Q: What does r2SCAN give for an ordered alloy with tin at a site fraction x = 1/32 on the silicon sublattice of Si (#227) (neutral Si31Sn cell of symmetry I-43m, in tension along [111], other stresses relaxed)?
A: The transverse strain perpendicular to the loading direction and to [1-10] at 15% tensile strain is -1.5 %, the transverse strain perpendicular to the loading direction and to [1-10] at 17.5% tensile strain is -1.7 %, the transverse strain perpendicular to the loading direction and to [1-10] at 20% tensile strain is -1.8 % and the transverse strain perpendicular to the loading direction and to [1-10] at 22.5% tensile strain is -1.7 %.

Q: What does r2SCAN give for Mo (Im-3m) (under a constant hydrostatic pressure of 4 GPa, in tension along [111], other stresses relaxed, stress and strain counted from the hydrostatic state)?
A: The transverse strain perpendicular to the loading direction and to [1-10] at 1% tensile strain is -0.3 %, the transverse strain perpendicular to the loading direction and to [1-10] at 2.5% tensile strain is -0.8 %, the transverse strain perpendicular to the loading direction and to [1-10] at 5% tensile strain is -1.6 %, the transverse strain perpendicular to the loading direction and to [1-10] at 7.5% tensile strain is -2.3 %, the transverse strain perpendicular to the loading direction and to [1-10] at 10% tensile strain is -3.0 % and the transverse strain perpendicular to the loading direction and to [1-10] at 12.5% tensile strain is -3.7 %.

Task: estimate the r2SCAN result for BAs (#216) (in tension along [100], other stresses relaxed).
Answer: transverse strain perpendicular to the loading direction and to [010] at 30% tensile strain -1.0 %, transverse strain perpendicular to the loading direction and to [010] at 32.5% tensile strain -1.0 %, transverse strain perpendicular to the loading direction and to [010] at 35% tensile strain -1.0 % and transverse strain perpendicular to the loading direction and to [010] at 37.5% tensile strain -1.4 %

Task: estimate the r2SCAN result for Ge (Fd-3m) (under a constant hydrostatic pressure of 8 GPa, in tension along [100], other stresses relaxed, stress and strain counted from the hydrostatic state) (remark: past the first instability in r2SCAN).
Answer: transverse strain perpendicular to the loading direction and to [010] at 22.5% tensile strain -5.3 %, transverse strain perpendicular to the loading direction and to [010] at 23.5% tensile strain -5.7 %, transverse strain perpendicular to the loading direction and to [010] at 25% tensile strain -6.2 % and transverse strain perpendicular to the loading direction and to [010] at 27.5% tensile strain -7.5 %